Computed values

compound	method	remark	ΔH‡(298 K) relative to separated reactants on the singlet surface [kJ mol⁻¹]
Ti(N(CH3)2)3(SiH3) + HN(CH3)2 product channel of the gas-phase Ti(N(CH3)2)4 + SiH4 reaction	PW6B95-D3(BJ)//ωB97X-D3(BJ)	not checked against measurements	114.1